formula  symmetry  case  theory  theoretical band gap [eV]  experiment
niobium(IV) carbide (NbC)  Cmcm, no. 63  lattice parameters set to NbB values  HSEsol  0.00  unstrained NbC (NaCl type, Fm-3m): band gap = 0 eV (a metal, no gap)
Zr8CuRuRh2  I4/mmm  -  HSE06 hybrid DFT  0.00  -
Sc2InAlN4  P3m1  at 12 GPa  HSE06 hybrid DFT  2.30  -
Pd₄Ru₂Sc₃Zr₃  I4/mmm, no. 139  (110) in-plane biaxial strain of +1.6%  TM  0.00  -